crystal & symmetry & theory & density of electronic states g(E) within roughly 0.4 eV on either side of the Fermi level [states/eV per atom] \\
\hline
MoReS4 & Pmmn & LDA (VWN) & 0.410 \\